Computed values

Ag2SnBi (Pbcm); r2SCAN+rVV10; N(EF) including spin-orbit coupling: 0.35 per eV per atom
In₂AuBa₂ (C2/m, monoclinic); DFT-r2SCAN; N(EF) including spin-orbit coupling: 0.74 per eV per atom
Hf3Co6Ga2 (Im-3m); DFT-r2SCAN; N(EF) including spin-orbit coupling: 1.10 per eV per atom
HfGeSi (Cmcm, orthorhombic); DFT-r2SCAN; N(EF) including spin-orbit coupling: 0.24 per eV per atom
IrGe₂ (I4/mcm, tetragonal); DFT-r2SCAN; N(EF) including spin-orbit coupling: 0.27 per eV per atom
TlLi₂K₃F₉ (P-3m1, trigonal); DFT-r2SCAN; N(EF) including spin-orbit coupling: 0.51 per eV per atom
CsTlAgTe2 (C2/m); r2SCAN+rVV10; N(EF) including spin-orbit coupling: 0.15 per eV per atom
ZnZrHf₂ (P4mm, tetragonal); DFT-r2SCAN; N(EF) including spin-orbit coupling: 0.91 per eV per atom; SOC-corrected cohesive energy: 4.91 eV per atom
Co3Ni12Ir (P4/mmm); DFT-r2SCAN; N(EF) including spin-orbit coupling: 1.09 per eV per atom; SOC-corrected cohesive energy: 4.67 eV per atom
IrLa₃C₄ (C2/m, monoclinic); DFT-r2SCAN; N(EF) including spin-orbit coupling: 0.20 per eV per atom; SOC-corrected cohesive energy: 6.48 eV per atom
InAu₂Mg₃ (P4/mmm, tetragonal); DFT-r2SCAN; N(EF) including spin-orbit coupling: 0.30 per eV per atom
CaAuGaAl (Amm2); DFT-r2SCAN; N(EF) including spin-orbit coupling: 0.27 per eV per atom